Calculated properties

Compound	Symmetry	Case	Method	Remark	Result
reactant complex of the gas-phase abstraction Ru(chd)(CO)3 + F → Ru(cyclo[CH2CHCHCHCHCH])(CO)3 + HF	-	doublet; chd: 1,3-cyclohexadiene	PBE0-D3(BJ)//ωB97X-D3(BJ)	not checked against measurements	enthalpy at 298 K relative to the separated reactants -211.4 kJ/mol
bare GaN(10-10) surface	-	C atom (in C2H5; bonded to 2 H and C, and to Ga of the surface; one of 2 alike) of reacted AlEt3 (split into C2H5Al (on Ga and N) and 2 × C2H5 (on Ga)), surface concentration Γ = 1.01 nm⁻²	PBEsol ΔSCF on r²SCAN+rVV10 geometries	its lab check passed, but had no case like this; other products may be lower	core-level C 1s binding energy (from the vacuum level of the adsorbate-free surface, calibrated to one measured line) 288.74 eV
a-InZnO (In:Zn = 1:5)	-	O atom (bonded to 2 In and 1 Zn; to 2 In and 2 Zn without the defect; 2.91 Å from the defect) at an O vacancy holding two H (charge +2; as one H on metal and a hydroxyl; the missing O was bonded to 4 Zn; nearest metals Zn at 1.7 Å, Zn at 2.0 Å, Zn at 2.2 Å, Zn at 2.6 Å and In at 3.1 Å)	r2SCAN	not checked against measurements; a learned potential made the glass; includes a lasting rearrangement of the glass; without the cell's charged background, about 0.2 eV higher per unit of positive charge; with the core hole its sign may differ	initial-state O 1s binding-energy shift (relative to its element's mean in the defect-free film) 0.37 eV; initial-state O 1s binding-energy shift (relative to the same atom without the defect) -0.20 eV
wurtzite ZnO(10-10) bearing 11.9 F per nm² after fluorination	-	surface Zn atom (bonded to 2 O and 2 F, and to Cl of the adsorbate; 2.6 Å below the adsorbate-free surface's top heavy atom) beside intact adsorbed MoO2Cl2, surface concentration Γ = 0.75 nm⁻²	r²SCAN on r²SCAN+rVV10 geometries	the surface is metastable, as it has a lower form; partly dissociated, with a bond stretched by over 18%; at best metastable, as a reacted form is lower; a bond of the surface opens	Bader charge of Zn (ground state) 1.39 e; Bader charge of Zn (with the core hole, counting its charge) 1.99 e
hydroxylated α-cristobalite SiO2(101) with 4.9 single silanols per nm²	-	reaction O-SiH2(NEt2)* + O3 → O-SiH(NEt2)(OOOH)* (oxidant's insertion; following O-H* + SiH2(NEt2)2 → O-SiH2(NEt2)* + HNEt2; the grafted Si is bonded to one O of the surface), surface cell area 1.63 nm²	HSE06-D3(BJ)//r²SCAN+rVV10	not checked against measurements; a lower path may exist; one determinant describes ozone poorly	activation barrier (from the adsorbed state) 0.34 eV; transition-state energy (relative to the separated reactants) 0.16 eV; reverse barrier 3.79 eV
AlF surface species on a NiAl(100) slab with aluminum termination	-	-	RPBE//rev-vdW-DF2	the same calculation in rev-vdW-DF2 missed its lab check	adsorption energy (negative if bound) -2.34 eV; formation energy (against Al(s), HF(g) and H2(g)) -2.28 eV
baddeleyite-type HfO2	-	Sn_Hf-W_Hf, charge -1, spin 1/2, about C1 symmetry, nucleus: W with 7 O at 2.03 to 2.18 Å, part of the defect and with the most spin	r²SCAN on HSE06 geometries	transition-metal guests' couplings missed their lab check; this charge is never the stable one; may be spin-contaminated; the orbital term is left out, and may be large; the isotropic part lacks core polarization; in a test radical the isotropic part was over 25% off the all-electron value	axial ¹⁸³W hyperfine coupling b (A∥ = a + 2b) 15.7 MHz
C1 Mo2	Pbcn	Os_i	optB86b-vdW on r²SCAN geometries	not checked against measurements	solution energy (against bulk Os) 6.05 eV
amorphous In-Ga oxide (In:Ga = 2:1)	-	O atom (bonded to 3 In and 1 Ga; 3.41 Å from the defect) at an O vacancy (charge +2; the missing O was bonded to 4 In; nearest metals In at 2.3 Å, In at 2.3 Å, In at 2.5 Å, In at 2.7 Å and Ga at 3.8 Å)	r2SCAN	not checked against measurements; a learned potential made the glass; without the cell's charged background, about 0.2 eV higher per unit of positive charge; with the core hole its sign may differ	initial-state O 1s binding-energy shift (relative to its element's mean in the defect-free film) 0.05 eV; initial-state O 1s binding-energy shift (relative to the same atom without the defect) -0.11 eV
bilayer of HfSSe (S-Hf-Se from the bottom) in AbC BaC stacking	-	stacking written from the bottom layer up, anion sites capitalized	LDA	not checked against measurements	energy relative to AbC AcB stacking -5.91 meV per unit cell; interlayer spacing between the facing atomic planes 2.939 Å; electrostatic potential step (vacuum above minus below) -152.6 mV; interlayer shear mode of rigid layers 12.8 cm-1; interlayer breathing mode of rigid layers 30.9 cm-1
a-InGaZnO (In:Ga:Zn = 1:3:6)	-	O atom (bonded to 3 Ga; 3.17 Å from the defect) at an O vacancy holding one H (charge -1; as H on metal; the missing O was bonded to 1 Ga and 3 Zn; nearest metals Zn at 1.7 Å, Ga at 1.8 Å, Zn at 2.1 Å, Zn at 2.1 Å and Ga at 3.4 Å)	r2SCAN	not checked against measurements; a learned potential made the glass; it may ionize in a larger cell; metals trap two of the electrons, and in HSE06 such forms are almost never as stable as charge +1; without the cell's charged background, about 0.2 eV higher per unit of positive charge; with the core hole its sign may differ	initial-state O 1s binding-energy shift (relative to its element's mean in the defect-free film) 0.45 eV; initial-state O 1s binding-energy shift (relative to the same atom without the defect) -0.06 eV
ZrB2	P6/mmm	La migration by the vacancy mechanism, on Zr's site, paired with a vacancy of Zr	PBEsol on r²SCAN geometries	not checked against measurements; activation energies built on it missed their lab check	migration barrier (within the (001) plane) 5.96 eV; upper bound on the migration barrier (in all three dimensions) 9.12 eV; top of the highest hop in which the guest moves (above the lowest guest-vacancy pair) 3.24 eV
InGaZnO4 (amorphous, low density, 5.24 g/cm³)	-	O atom (of a hydroxyl; neighbours Ga at 1.96 Å (which has 4 O), Zn at 2.04 Å (5 O), In at 2.52 Å (6 O); H at 0.984 Å; 0.98 Å from the defect) at interstitial H (charge +1; as a hydroxyl; nearest metals Ga at 2.4 Å, Zn at 2.5 Å, In at 2.9 Å, Zn at 2.9 Å and Zn at 3.0 Å), broadening of 1 eV, energy axis shifted so the ZnO peak matches experiment	r²SCAN with half a core hole	not checked against measurements; a learned potential made the glass; includes a lasting rearrangement of the glass	peak cross-section of the O K-edge absorption (the only peak) 1.65 Mb
bare bixbyite In2O3(111)	-	C atom (bonded to H, O and 2 C) of intact adsorbed iPrOH, coverage 0.56 per nm²	HSE06 ΔSCF on r²SCAN+rVV10 geometries	not checked against measurements	core-level C 1s binding-energy shift (relative to C bonded to H, O and 2 C in gaseous iPrOH) -0.16 eV
a-InZnO (In:Zn = 2:1)	-	O atom (bonded to 4 In; 3.93 Å from the defect) at interstitial H (charge -1; as H on metal; nearest metals In at 1.8 Å, In at 2.1 Å, In at 2.4 Å, Zn at 3.0 Å and Zn at 3.1 Å)	HSE06 on r²SCAN geometries	such values missed their lab check; a learned potential made the glass; usually not the lowest form at this charge	quadrupole coupling C_Q of ¹⁷O -2.58 MHz
Be_Ti in a-Ti42C17N41	-	sample mean, one value per site	RPBE on r²SCAN geometries	not checked against measurements; a learned potential made the glass; some hops differ from the host atom's; sites were chosen for an easy hop of the host's atom	binding energy to a neighbouring Ti vacancy (positive if they attract) 0.19 eV
diffusion of the pair of substitutional P and a vacancy on Ni sites along the coincidence interface of NiAl(110) with Si-terminated 3C-SiC(111)	-	lattices matched 10:14 by surface cells, in-plane rotation 10.9°, SiC lattice strained to fit by 1.4% and -0.6%	PBEsol	the same calculation in r2SCAN missed its lab check; an idealized interface	segregation energy from the same defect in bulk NiAl (negative if bound) -1.52 eV
C_O+H near the a-SiO2/a-InGaZnO4 interface (model 2)	-	3.4 Å into the a-InGaZnO4 from interface 2	HSE06	one site in one model; includes a wider rearrangement of the stack; an unsure charge correction; its depth differs with its charge; the passivant doesn't stay bonded at the defect; not checked against measurements	passivation reaction energy (negative if exothermic) exchanging atoms with H2 molecules (Fermi level at mid-gap of amorphous InGaZnO4) -1.73 eV
4H-SiC	-	Al_Si-Sc_Si, 4H polytype, charge -1, spin 1/2, on the hexagonal site of Si and the quasi-cubic site of Si, about Cs symmetry, nucleus: C with 3 Si at 1.85 Å and 1 Al at 1.95 Å, 3.08 Å from the atom with the most spin, mean of 2 alike	HSE06	-	isotropic ¹³C hyperfine coupling a 5.02 MHz; axial ¹³C hyperfine coupling b (A∥ = a + 2b) 2.83 MHz; net spin on the atom (in its Voronoi cell) 0.023 electrons; net s spin on the atom (in its PAW sphere) 0.001 electrons; net p spin on the atom (in its PAW sphere) 0.014 electrons
Si(100)-2×1 with the dangling bond of every dimer atom saturated by one Br	-	etch step F2(g) → F (on a further Br) + F (on the site's neighbour Br), with the surface's Si-Br parted (the first reaction of F2 near the Si-Si back bond of (*Si)2SiBr2; once the site has reacted with 1 Br2), 1.18 nm² supercell	r²SCAN+rVV10	this method missed its lab check on barriers; another bond may react more easily; includes the strain of a crowded layer; no saddle was found; one ligand starts as a bridge to another atom; the barrier from the intact adsorbed state is unknown	activation barrier (from the start of the path) 0.00 eV
amorphous In-Ga-Zn oxide (In:Ga:Zn = 3:2:1)	-	O atom (bonded to 2 In and 1 Zn; 3.87 Å from the defect) at interstitial H (charge -1; as H on metal; nearest metals Zn at 1.8 Å, In at 1.9 Å, Ga at 2.6 Å, Ga at 3.0 Å and In at 3.0 Å)	HSE06 on r²SCAN geometries	such values missed their lab check; a learned potential made the glass; usually not the lowest form at this charge; the sign means little, as η is near 1	quadrupole coupling C_Q of ¹⁷O -4.12 MHz
Co	Fm-3m	Br trapped at a vacancy, ferromagnetic, vacancies in equilibrium, under 1 bar of Br2, if no compound forms	RPBE	not checked against measurements	log10 of the solubility in Br atoms per host atom (100 °C) -46.4; log10 of the solubility in Br atoms per host atom (400 °C) -27.4; log10 of the solubility in Br atoms per host atom (800 °C) -18.6
rupture of the Si–N linkage upon HF2⁻ attack on SiF3–N(SiH3)2 (a molecular model of silicon nitride) in aqueous media	-	associative attack at 1 molar etchant, with 4 more water molecules included explicitly	LC-ωPBE-D3(BJ)/SMD//B3LYP-D4	this method missed its lab check	Gibbs energy of the reactant complex relative to the separated reactants (25 °C) 25.4 kJ/mol; Gibbs energy of the first transition state relative to the separated reactants (Si-F forms, 25 °C) 28.1 kJ/mol; Gibbs energy of the first intermediate relative to the separated reactants (adduct, 25 °C) -20.2 kJ/mol; Gibbs energy of the second transition state relative to the separated reactants (Si-F forms and H transfer, 25 °C) 12.4 kJ/mol; Gibbs energy of the second intermediate relative to the separated reactants (adduct, 25 °C) -12.0 kJ/mol; Gibbs energy of the third transition state relative to the separated reactants (2 H transfers, 25 °C) -2.3 kJ/mol
thermal ALD of CuAl on Al/Cu-terminated η2-CuAl(001) (axes b < c < a) from [CuI]3, then AlH(CH3)2	-	doses: 10 Pa for 2 s then 100 Pa for 10 s, with 5 s purges	a mean-field microkinetic model on optB88-vdW//rev-vdW-DF2 (worse than guessing on published processes)	this model missed its lab check; growth may be false or begin too cold, as the functionals may put it too far downhill; growth from the precursor alone may be false; unlimited, CVD-like growth from an endless supply of gas, off the film's composition, with solid CuI favoured; the amount may depend on the film's assumed reach; the co-reactant alone keeps depositing its own metal	net Al growth per cycle (200 °C) 4300 atoms/nm²; net Cu growth per cycle (200 °C) 220 atoms/nm²